DFT results

Ga-Zn-O in the amorphous phase (Ga:Zn at. ratio 1:1), Ga atom (bonded to 4 O; 2.59 Å from the defect) at interstitial H (charge +1; as a hydroxyl; nearest metals Ga at 2.4 Å, Ga at 2.5 Å, Ga at 2.6 Å, Zn at 2.9 Å and Zn at 3.1 Å) / LAK on r²SCAN geometries (remark: such values missed their lab check; a learned potential made the glass; includes a lasting rearrangement of the glass) / C_Q(⁷¹Ga) -15.0 MHz
In-Ga-O in the amorphous phase (In:Ga at. ratio 1:5), Ga atom (bonded to 5 O; to 4 O without the defect; 3.79 Å from the defect) at an O vacancy (charge +2; the missing O was bonded to 3 Ga; nearest metals Ga at 1.9 Å, Ga at 1.9 Å, Ga at 2.0 Å, Ga at 3.5 Å and Ga at 3.6 Å) / LAK on r²SCAN geometries (remark: such values missed their lab check; a learned potential made the glass; the sign means little, as η is near 1) / C_Q(⁷¹Ga) -6.3 MHz
Ga-Zn-O in the amorphous phase (Ga:Zn at. ratio 5:1), Ga atom (bonded to 5 O at 1.89 to 2.01 Å), defect-free, quenched sample 8 / HSE06 on r²SCAN geometries (remark: such values missed their lab check; a learned potential made the glass; the sign means little, as η is near 1) / C_Q(⁷¹Ga) 12.5 MHz
amorphous phase of In-Ga-Zn-O with 1:3:2 cation stoichiometry, Ga atom (bonded to 4 O; 2.65 Å from the defect) at interstitial H (charge -1; as H on metal; nearest metals Zn at 1.6 Å, Ga at 1.9 Å, Ga at 2.7 Å, Zn at 2.7 Å and Zn at 3.6 Å) / HSE06 on r²SCAN geometries (remark: such values missed their lab check; a learned potential made the glass; usually not the lowest form at this charge) / C_Q(⁷¹Ga) 16.6 MHz
amorphous In-Ga oxide (In:Ga = 1:2), Ga atom (bonded to 5 O; 3.92 Å from the defect) at an O vacancy (charge 0; the missing O was bonded to 2 In and 1 Ga; nearest metals In at 1.8 Å, Ga at 1.8 Å, In at 2.5 Å, Ga at 3.6 Å and Ga at 3.6 Å) / r²SCAN (remark: such values missed their lab check; a learned potential made the glass) / C_Q(⁷¹Ga) 16.6 MHz / electric-field-gradient (EFG) asymmetry η 0.07
amorphous phase of In-Ga-Zn-O with 1:4:1 cation stoichiometry, Ga atom (neighbours O at 1.89, 1.91, 1.99 and 2.06 Å; H at 1.58 Å; nearest metal In at 2.99 Å; 1.58 Å from the defect) at an O vacancy holding one H (charge -1; as H on metal; the missing O was bonded to 2 Ga; nearest metals Ga at 1.9 Å, Ga at 2.3 Å, Zn at 2.6 Å, Ga at 2.9 Å and Zn at 3.0 Å) / LAK on r²SCAN geometries (remark: such values missed their lab check; a learned potential made the glass; metals trap two of the electrons, and in HSE06 such forms are almost never as stable as charge +1) / C_Q(⁷¹Ga) -20.2 MHz / electric-field-gradient (EFG) asymmetry η 0.10
amorphous phase of In-Ga-Zn-O with 1:2:1 cation stoichiometry, Ga atom (bonded to 5 O at 1.83 to 2.08 Å), defect-free, quenched sample 6 / r²SCAN (remark: such values missed their lab check; a learned potential made the glass) / C_Q(⁷¹Ga) -19.4 MHz / electric-field-gradient (EFG) asymmetry η 0.81
Ga-Zn-O in the amorphous phase (Ga:Zn at. ratio 2:1), Ga atom (bonded to 5 O at 1.86 to 2.03 Å), defect-free, quenched sample 4 / HSE06 on r²SCAN geometries (remark: such values missed their lab check; a learned potential made the glass) / C_Q(⁷¹Ga) -8.4 MHz
a-InGaZnO$_{4}$ (cooling rate 3 K/ps), Ga atom (bonded to 5 O at 1.86 to 2.00 Å), defect-free, quenched sample 6 / r²SCAN (remark: such values missed their lab check; a learned potential made the glass) / C_Q(⁷¹Ga) -6.7 MHz / electric-field-gradient (EFG) asymmetry η 0.44
amorphous phase of In-Ga-Zn-O with 2:1:2 cation stoichiometry, Ga atom (bonded to 4 O; 2.69 Å from the defect) at an O vacancy holding one H (charge -1; as H on metal; the missing O was bonded to 1 In, 1 Ga and 1 Zn; nearest metals Ga at 1.5 Å, Zn at 1.9 Å, In at 2.0 Å, Zn at 3.4 Å and Zn at 3.7 Å) / LAK on r²SCAN geometries (remark: such values missed their lab check; a learned potential made the glass; it may ionize in a larger cell; metals trap two of the electrons, and in HSE06 such forms are almost never as stable as charge +1) / C_Q(⁷¹Ga) 11.1 MHz
amorphous In-Ga-Zn oxide (In:Ga:Zn = 2:3:1), Ga atom (bonded to 5 O; 2.51 Å from the defect) at an O vacancy holding two H (charge +2; as one H on metal and a hydroxyl; the missing O was bonded to 2 In and 2 Ga; nearest metals Ga at 1.9 Å, Ga at 2.4 Å, In at 2.5 Å, In at 3.0 Å and In at 3.4 Å) / HSE06 on r²SCAN geometries (remark: such values missed their lab check; a learned potential made the glass) / C_Q(⁷¹Ga) 20.9 MHz
amorphous phase of In-Ga-Zn-O with 3:1:2 cation stoichiometry, Ga atom (with a share of the trapped electrons; neighbours O at 1.87, 1.88 and 1.91 Å; nearest metal In at 2.73 Å; 2.6 Å from the defect) at interstitial H (charge -1; as a hydroxyl; nearest metals Ga at 2.6 Å, In at 2.7 Å, In at 2.7 Å, Zn at 2.8 Å and Zn at 2.8 Å) / r²SCAN (remark: such values missed their lab check; a learned potential made the glass; metals trap two of the electrons, and in HSE06 such forms are almost never as stable as charge +1; includes a lasting rearrangement of the glass) / C_Q(⁷¹Ga) 16.8 MHz / electric-field-gradient (EFG) asymmetry η 0.28
Ga-Zn-O in the amorphous phase (Ga:Zn at. ratio 1:2), Ga atom (bonded to 4 O; 2.12 Å from the defect) at an O vacancy with one H 4.0 Å away (charge -1; as H on metal; the missing O was bonded to 1 Ga and 2 Zn; the metals nearest to the vacant site are Zn at 1.4 Å, Zn at 1.7 Å, Ga at 2.1 Å, Ga at 3.1 Å and Zn at 3.2 Å) / LAK on r²SCAN geometries (remark: such values missed their lab check; a learned potential made the glass; metals trap two of the electrons, and in HSE06 such forms are almost never as stable as charge +1) / C_Q(⁷¹Ga) 35.9 MHz
amorphous Ga2O3, Ga atom (bonded to 4 O; 3.90 Å from the defect) at an O vacancy with one H 3.0 Å away (charge -1; as H on metal; the missing O was bonded to 3 Ga; the metals nearest to the vacant site are Ga at 1.0 Å, Ga at 1.8 Å, Ga at 2.5 Å, Ga at 3.0 Å and Ga at 3.2 Å) / LAK on r²SCAN geometries (remark: such values missed their lab check; a learned potential made the glass; metals trap two of the electrons; includes a lasting rearrangement of the glass; the sign means little, as η is near 1) / C_Q(⁷¹Ga) -12.0 MHz
amorphous phase of In-Ga-Zn-O with 2:1:3 cation stoichiometry, Ga atom (bonded to 4 O; 3.99 Å from the defect) at an O vacancy holding two H (charge +2; as one H on metal and a hydroxyl; the missing O was bonded to 2 In and 2 Zn; nearest metals In at 2.1 Å, In at 2.2 Å, Zn at 2.6 Å, Zn at 3.1 Å and Zn at 3.2 Å) / HSE06 on r²SCAN geometries (remark: such values missed their lab check; a learned potential made the glass) / C_Q(⁷¹Ga) -16.4 MHz
amorphous In-Ga-Zn oxide (In:Ga:Zn = 3:2:1), Ga atom (bonded to 5 O; 3.98 Å from the defect) at interstitial H (charge -1; as H on metal; nearest metals In at 1.8 Å, In at 1.9 Å, Ga at 2.9 Å, Ga at 3.0 Å and Ga at 3.1 Å) / r²SCAN (remark: such values missed their lab check; a learned potential made the glass; usually not the lowest form at this charge; includes a lasting rearrangement of the glass) / C_Q(⁷¹Ga) -16.5 MHz / electric-field-gradient (EFG) asymmetry η 0.23
amorphous phase of In-Ga-Zn-O with 1:3:6 cation stoichiometry, Ga atom (bonded to 4 O; 3.35 Å from the defect) at an O vacancy (charge 0; the missing O was bonded to 2 Ga and 1 Zn; nearest metals Ga at 1.5 Å, Ga at 1.6 Å, Zn at 2.4 Å, Ga at 3.3 Å and Zn at 3.5 Å) / r²SCAN (remark: such values missed their lab check; a learned potential made the glass) / C_Q(⁷¹Ga) 11.2 MHz / electric-field-gradient (EFG) asymmetry η 0.58
In-Ga-O in the amorphous phase (In:Ga at. ratio 2:1), Ga atom (bonded to 5 O; 2.85 Å from the defect) at interstitial H (charge -1; as H on metal; nearest metals Ga at 1.7 Å, In at 2.2 Å, In at 2.8 Å, Ga at 2.9 Å and Ga at 3.1 Å) / HSE06 on r²SCAN geometries (remark: such values missed their lab check; a learned potential made the glass; the structure isn't a minimum in HSE06; usually not the lowest form at this charge) / C_Q(⁷¹Ga) 21.4 MHz
In-Ga-O in the amorphous phase (In:Ga at. ratio 3:1), Ga atom (bonded to 5 O at 1.86 to 2.00 Å), defect-free, quenched sample 6 / HSE06 on r²SCAN geometries (remark: such values missed their lab check; a learned potential made the glass; the sign means little, as η is near 1) / C_Q(⁷¹Ga) 21.9 MHz